{"formula": "ZnBe3Te4 (zinc beryllium telluride)", "sg": "#156", "xc": "r²SCAN+rVV10", "formation energy [eV/atom]": -0.45}